[isotropic Eliashberg theory in r2SCAN] CuGaAl in P4mm: superconducting temperature by isotropic Eliashberg theory = 0.0 K
[r2SCAN+rVV10] orthorhombic Tl2HgGaTe5 in Imm2, no. 44: width of the clear window above the lowest plasmon = 0.00 eV, width of the hyperbolic range of photon energy = 1.02 eV, chroma C* = 2, lightness L* = 66, redness a* = -1, yellowness b* = 1
[r2SCAN meta-GGA] rhombohedral CdInCl3 in R3m, no. 160: electronic permittivity by r2SCAN = 3.85
[r2SCAN meta-GGA] cubic Ni3Zn in Pm-3m, no. 221: density = 9.10 g/cm³, energy above competing phases = 22 meV/atom, cohesive energy = 3.96 eV/atom, states at Fermi level = 0.62 per eV per atom
[PBEsol, from the optical spectrum] cubic LiMgB in F-43m, no. 216, wavelength: 250, thickness: 10: plasma energy of the free electrons = 6.42 eV
[r2SCAN meta-GGA] AlTi4N5 in P3m1, no spin: density = 4.84 g/cm³, cohesive energy = 6.42 eV/atom, states at Fermi level = 0.31 per eV per atom
[r2SCAN meta-GGA] monoclinic HfTiO4 in P2/c, no. 13: density = 7.27 g/cm³, energy above competing phases = 20 meV/atom, cohesive energy = 7.28 eV/atom; vs experiment: HfTiO4 (Pbcn): density 7.21 g/cm³
[r2SCAN meta-GGA] half-Heusler MgAuSn: width of the clear window above the lowest plasmon = 0.00 eV, width of the hyperbolic range of photon energy = 0.00 eV, chroma C* = 42, lightness L* = 59, redness a* = 39, yellowness b* = -15